| crystal | symmetry | method | remark | result |
|---|---|---|---|---|
| K2AgCuF6 | No. 14 | r2SCAN+U+rVV10 | - | largest atomic magnetic moment 0.80 Bohr magnetons; saturation magnetisation μ_0M_s 0.00 T; energy advantage of parallel spin alignment over the best alternative arrangement -52 meV per magnetic atom |
| CoNi6Ga | No. 187 | PBEsol | - | largest atomic magnetic moment 1.75 Bohr magnetons; saturation magnetisation μ_0M_s 0.57 T; magnitude of the spin polarization at the Fermi level 65 %; energy advantage of parallel spin alignment over the best alternative arrangement 6 meV per magnetic atom |
| Be4Al5V3O16 | No. 6 | r2SCAN+U | the magnetic order is undecided | largest atomic magnetic moment 1.56 Bohr magnetons; saturation magnetisation μ_0M_s 0.10 T; energy advantage of parallel spin alignment over the best alternative arrangement -1 meV per magnetic atom |
| OsV2O6 | No. 113 | r2SCAN | - | largest atomic magnetic moment 1.01 Bohr magnetons; saturation magnetisation μ_0M_s 0.26 T; magnitude of the spin polarization at the Fermi level 79 %; energy advantage of parallel spin alignment over the best alternative arrangement -75 meV per magnetic atom |
| TiFe2Ga4 | No. 139 | r2SCAN | - | largest atomic magnetic moment 2.93 Bohr magnetons; saturation magnetisation μ_0M_s 0.64 T; magnitude of the spin polarization at the Fermi level 7 %; energy advantage of parallel spin alignment over the best alternative arrangement 6.7 meV per magnetic atom |
| BiCoGaO6 | No. 163 | r2SCAN+U+rVV10 | - | largest atomic magnetic moment 0.92 Bohr magnetons; saturation magnetisation μ_0M_s 0.00 T; energy advantage of parallel spin alignment over the best alternative arrangement -5 meV per magnetic atom |
| Mg3VO4 | Cmmm | r2SCAN | - | largest atomic magnetic moment 2.16 Bohr magnetons; saturation magnetisation μ_0M_s 0.00 T; energy advantage of parallel spin alignment over the best alternative arrangement -178 meV per magnetic atom |
| Cu3PdO4 | No. 47 | r2SCAN+U | - | largest atomic magnetic moment 0.66 Bohr magnetons; saturation magnetisation μ_0M_s 0.00 T; energy advantage of parallel spin alignment over the best alternative arrangement -41.6 meV per magnetic atom |
| ScW | P4/nmm | r2SCAN | the magnetic order is undecided | largest atomic magnetic moment 0.61 Bohr magnetons; saturation magnetisation μ_0M_s 0.24 T; magnitude of the spin polarization at the Fermi level 28 %; energy advantage of parallel spin alignment over the best alternative arrangement 0.0 meV per magnetic atom |
| FeNi3Sn4 | No. 164 | r2SCAN | - | largest atomic magnetic moment 2.72 Bohr magnetons; saturation magnetisation μ_0M_s 0.00 T; magnitude of the spin polarization at the Fermi level 0.00 %; energy advantage of parallel spin alignment over the best alternative arrangement -44.3 meV per magnetic atom |
| TlCoO2 | No. 36 | r2SCAN | - | largest atomic magnetic moment 2.58 Bohr magnetons; saturation magnetisation μ_0M_s 0.00 T; energy advantage of parallel spin alignment over the best alternative arrangement -201 meV per magnetic atom |
| Ti3Sb2S8 | No. 166 | HSE06+D3 | the magnetic order is undecided | largest atomic magnetic moment 0.77 Bohr magnetons; saturation magnetisation μ_0M_s 0.08 T; energy advantage of parallel spin alignment over the best alternative arrangement 0.0 meV per magnetic atom |
| La2CuTi2O8 | Cmmm | HSE06 | - | largest atomic magnetic moment 0.69 Bohr magnetons; saturation magnetisation μ_0M_s 0.00 T; energy advantage of parallel spin alignment over the best alternative arrangement -160 meV per magnetic atom |
| ordered Mg0.5Zn0.5TcO3 | No. 146 | r2SCAN | - | largest atomic magnetic moment 1.59 Bohr magnetons; saturation magnetisation μ_0M_s 0.00 T; energy advantage of parallel spin alignment over the best alternative arrangement -140 meV per magnetic atom |
| Co2B2O3Se3 | P1 | r2SCAN+rVV10 | - | largest atomic magnetic moment 1.85 Bohr magnetons; saturation magnetisation μ_0M_s 0.00 T; magnitude of the spin polarization at the Fermi level 19 %; energy advantage of parallel spin alignment over the best alternative arrangement -44 meV per magnetic atom |
| VGaSi2 | No. 5 | r2SCAN | the magnetic order is undecided | largest atomic magnetic moment 0.71 Bohr magnetons; saturation magnetisation μ_0M_s 0.05 T; magnitude of the spin polarization at the Fermi level 13 % |